First-principles data

hexagonal silicon carbide [#186], WZ, [2-1-10] tension, other σ_ij = 0; DFT-r2SCAN; Si-C bond length (most elongated bond of this type) under a tensile strain of 0%: 1.882 Å; Si-C bond length (most elongated bond of this type) under a tensile strain of 1%: 1.891 Å; Si-C bond length (most elongated bond of this type) under a tensile strain of 2.5%: 1.903 Å; Si-C bond length (most elongated bond of this type) under a tensile strain of 5%: 1.926 Å; Si-C bond length (most elongated bond of this type) under a tensile strain of 7.5%: 1.951 Å; Si-C bond length (most elongated bond of this type) under a tensile strain of 10%: 1.977 Å
In-Ga-O in the amorphous phase (In:Ga at. ratio 2:1), O atom (bonded to 1 In and 2 Ga; 3.01 Å from the defect) at interstitial H (charge +1; as a hydroxyl; nearest metals Ga at 2.4 Å, In at 2.6 Å, Ga at 2.9 Å, In at 2.9 Å and In at 3.1 Å); DFT-r2SCAN (remark: such values missed their lab check; a learned potential made the glass); C_Q(¹⁷O): 2.51 MHz; η_Q: 0.45
Si(100)-(2×1), with one OH and one H on each dimer, and every OH on the same side of the row, Si atom (in a molecule with no bond to the surface; bonded to O and 3 C) of intact adsorbed SiMe3(OEt), coverage 0.85 per nm²; HSE06 ΔSCF on r²SCAN+rVV10 geometries (remark: its lab check passed, but had no case like this; the surface is metastable, as it has a lower form); Si 2p3/2 binding energy (referenced to the vacuum level of the adsorbate-free surface, calibrated to one measured line): 106.27 eV; silicon 2p3/2 core-electron binding energy shift (ΔCEBE) from the same level in the substrate: 2.59 eV
Ga on Si's site near the interface of Si3N4 on the polar faces of Al0.25Ga0.75N, 0.8 Å into the amorphous Si3N4 from interface 2, the N face, (000-1), of Al0.25Ga0.75N against Si3N4, at a site bonded to 4 N; DFT-HSE06 (remark: one site in one model); net spin polarization N↑ − N↓ in charge state -1: 0.00 μ_B; minimum bond length at the Ga atom (Ga–N bond), charge state -1: 1.842 Å; q_IAO(Ga), charge state -1: 0.81 e